DFT results

| Crystal | Theory | net change in energy since the start [eV] |
|---|---|---|
| Si: silicon with 1 N and 2 S added, and 4 Si removed, in charge state +1, structure 53c957 | PBEsol | -0.25 |